Calculated properties

Formula  System  Method  Remark  Result
gaseous HfEtCl  name: chloro(ethyl)hafnium  B2GP-PLYP-D3(BJ)//ωB97X-D3(BJ)  not checked against measurements; the spin-orbit correction may lower a closed shell slightly too much  first vertical ionization energy 7.11 eV; adiabatic ionization potential with rearrangement of the cation 6.58 eV; VEA 0.64 eV; adiabatic EA 0.76 eV
gaseous PH(CF3)  name: hydrido(trifluoromethyl)phosphorus  ωB97M-V//ωB97X-D3(BJ)  not checked against measurements  first vertical ionization energy 10.19 eV; adiabatic ionization potential with rearrangement of the cation 8.24 eV; VEA 1.92 eV; adiabatic EA 2.09 eV; anion vertical detachment energy 2.21 eV
gaseous BH(CO)  name: carbonylhydridoboron  B2GP-PLYP-D3(BJ)//ωB97X-D3(BJ)  not checked against measurements  first vertical ionization energy 9.33 eV; adiabatic ionization energy (AIE) 9.13 eV; VEA 0.98 eV; adiabatic EA 1.10 eV; anion vertical detachment energy 1.17 eV
gaseous Se2  name: diselenium  ωB97M-V//ωB97X-D3(BJ)  not checked against measurements  first vertical ionization energy 8.96 eV; adiabatic ionization energy (AIE) 8.88 eV; VEA 1.81 eV; anion vertical detachment energy 2.07 eV
gaseous ZrF3  name: zirconium trifluoride  CCSD(T)//ωB97X-D3(BJ)  -  first vertical ionization energy 8.19 eV
gaseous MoFCl  name: chlorofluoromolybdenum  ωB97M-V//ωB97X-D3(BJ)  not checked against measurements  first vertical ionization energy 8.89 eV; adiabatic ionization energy (AIE) 8.75 eV; VEA 1.11 eV; adiabatic EA 1.84 eV; anion vertical detachment energy 2.33 eV
gaseous TiMeF2  name: difluoro(methyl)titanium  ωB97M-V//ωB97X-D3(BJ)  not checked against measurements  first vertical ionization energy 8.87 eV; adiabatic ionization energy (AIE) 8.43 eV; VEA 0.66 eV
gaseous CBr2  name: dibromomethylene  B2GP-PLYP-D3(BJ)//ωB97X-D3(BJ)  -  first vertical ionization energy 9.42 eV; adiabatic ionization energy (AIE) 8.65 eV
gaseous FeCl  name: iron monochloride  B2GP-PLYP-D3(BJ)//ωB97X-D3(BJ)  not checked against measurements; a ground state's spin is unsure  first vertical ionization energy 8.11 eV; adiabatic ionization energy (AIE) 7.99 eV; VEA 1.44 eV; adiabatic EA 1.50 eV
gaseous TeOF  name: fluorooxotellurium  B2GP-PLYP-D3(BJ)//ωB97X-D3(BJ)  not checked against measurements  first vertical ionization energy 9.25 eV; adiabatic ionization energy (AIE) 9.26 eV; VEA 1.71 eV; anion vertical detachment energy 2.08 eV
gaseous HfCl2(OiPr)  name: dichloro(isopropoxo)hafnium  ωB97M-V//ωB97X-D3(BJ)  not checked against measurements  first vertical ionization energy 7.26 eV; adiabatic ionization energy (AIE) 6.96 eV; VEA 0.88 eV; adiabatic EA 0.94 eV; anion vertical detachment energy 1.04 eV
gaseous Ni(EtCp)(OH)  name: (ethylcyclopentadienyl)(hydroxo)nickel  PBE0-D3(BJ)//ωB97X-D3(BJ)  not checked against measurements  first vertical ionization energy 7.93 eV; adiabatic ionization energy (AIE) 7.68 eV
gaseous SnMe(SiH3)  name: methyl(silyl)tin  PBE0-D3(BJ)//ωB97X-D3(BJ)  not checked against measurements  first vertical ionization energy 7.91 eV; adiabatic ionization potential with rearrangement of the cation 7.08 eV; VEA 1.28 eV; adiabatic EA 1.40 eV; anion vertical detachment energy 1.45 eV
gaseous ZnHBr  name: bromohydridozinc  r2SCAN-D4//ωB97X-D3(BJ)  not checked against measurements  first vertical ionization energy 10.70 eV; adiabatic ionization energy (AIE) 10.59 eV; adiabatic EA 0.48 eV; anion vertical detachment energy 1.57 eV
gaseous TeO(OH)2  name: dihydroxooxotellurium  ωB97M-V//ωB97X-D3(BJ)  not checked against measurements  first vertical ionization energy 10.43 eV; adiabatic ionization energy (AIE) 9.97 eV; adiabatic EA 1.17 eV; anion vertical detachment energy 2.87 eV
gaseous GeHI  name: iodogermylene  r2SCAN-D4//ωB97X-D3(BJ)  this method's mean absolute error is over its lab check's limit  first vertical ionization energy 8.86 eV